At the PBE+D3(BJ) level, Cu<sub>2</sub>CdGeO<sub>4</sub> (P-3m1, no. 164) shows a formation energy of -0.63 eV/atom.